Calculated properties

Au2GeO2 (C2/c) was studied in DFT (PBEsol), where its mean distance from the Au site to its 2 nearest neighbours equals 2.077 Å.